Compound	Symmetry	System	Method	N(E) within ~0.2 eV of E_F [states/eV per atom]
NbWO4	Cmmm, No. 65	biaxially strained by +3.6% in the (001) plane	DFT (r2SCAN)	0.488